{"formula": "C6H12N2O5S", "sg": "P-1", "xc": "r2SCAN+rVV10 shifted to the HSE06 gap", "refractive index n at 33° from [010] (λ = 589 nm)": 1.55, "refractive index for 589 nm light polarised at an angle of 33° to the a-axis": 1.76, "refractive index n for 589 nm light polarised at 5° to the c axis": 1.78}
{"formula": "Ni3RhAl4", "sg": "P4/mmm", "xc": "DFT (r2SCAN)", "unscreened free-electron (Drude) plasma energy [eV]": 5.65, "smallest principal value of unscreened ħω_p [eV]": 4.92, "−ε_1/ε_2 at 633 nm": 0.23, "percentage of solar radiation absorbed by an opaque slab [%]": 39, "visible light transmittance of a 10 nm film [%]": 43, "average interband contribution to Im(ε) in the 800–2500 nm range": 22}